First-principles data

With DFT (PBE), we obtain for a substitutional Al dopant in Ge (1 of 32 replaced) a unit cell dimension a of 5.762 Å, a mean dopant–neighbour distance over the 4 closest atoms of 2.486 Å and a per-atom volume change ΔV/V0 of 0.129 %.